iridium oxide (#136), S trapped at a vacancy of Ir, S coordinated by 3 O by PBEsol on rescaled r²SCAN geometries (remark: not checked against measurements) -> binding energy of interstitial S to the vacancy (positive if they attract, without zero-point energy) 4.70 eV, binding energy of interstitial S to the vacancy (positive if they attract, with zero-point energy from r2SCAN) 4.72 eV
molybdenum disilicide (#139), S trapped at a vacancy of Mo, S coordinated by 5 Si by PBEsol on rescaled r²SCAN geometries (remark: not checked against measurements) -> binding energy of interstitial S to the vacancy (positive if they attract, without zero-point energy) 4.78 eV, binding energy of interstitial S to the vacancy (positive if they attract, with zero-point energy from r2SCAN) 4.80 eV
dititanium nitride (#136), S trapped at a vacancy of N, S coordinated by 6 Ti by r²SCAN+rVV10 on rescaled r²SCAN geometries (remark: not checked against measurements; the lowest interstitial has a host atom off its site, which may take a high barrier to reach; in the undisturbed crystal it would dissolve less, bind to vacancies more strongly and perhaps move faster) -> binding energy of interstitial S to the vacancy (positive if they attract, without zero-point energy) 1.94 eV, binding energy of interstitial S to the vacancy (positive if they attract, with zero-point energy from r2SCAN) 1.93 eV
tungsten carbide (#187), S trapped at a vacancy of W, S coordinated by 2 C by PBEsol on rescaled r²SCAN geometries (remark: not checked against measurements) -> binding energy of interstitial S to the vacancy (positive if they attract, without zero-point energy) 5.82 eV, binding energy of interstitial S to the vacancy (positive if they attract, with zero-point energy from r2SCAN) 5.85 eV
molybdenum mononitride (#62), S trapped at a vacancy of N, S coordinated by 6 Mo and 6 N by r²SCAN+rVV10 on rescaled r²SCAN geometries (remark: not checked against measurements; the small cell strains the interstitial, raising its energy) -> binding energy of interstitial S to the vacancy (positive if they attract, without zero-point energy) 4.45 eV, binding energy of interstitial S to the vacancy (positive if they attract, with zero-point energy from r2SCAN) 4.45 eV
zirconium disilicide (#63), S trapped at a vacancy of Si, lowest-energy Si site, S coordinated by 8 Si and 4 Zr by r2SCAN (remark: not checked against measurements; includes the vacancy's move to another kind of site) -> binding energy of interstitial S to the vacancy (positive if they attract, without zero-point energy) 3.66 eV, binding energy of interstitial S to the vacancy (positive if they attract, with zero-point energy) 3.67 eV
TiSi (Pnma), S trapped at a vacancy of Ti, S next to 1 Si and 4 Ti, host Si displaced off the lattice sites by r2SCAN (remark: not checked against measurements) -> binding energy of interstitial S to the vacancy (positive if they attract, without zero-point energy) 3.04 eV, binding energy of interstitial S to the vacancy (positive if they attract, with zero-point energy) 3.05 eV
iridium monosilicide (#62), S trapped at a vacancy of Ir, S coordinated by 4 Si and 1 Ir by r2SCAN (remark: not checked against measurements) -> binding energy of interstitial S to the vacancy (positive if they attract, without zero-point energy) 2.27 eV, binding energy of interstitial S to the vacancy (positive if they attract, with zero-point energy) 2.30 eV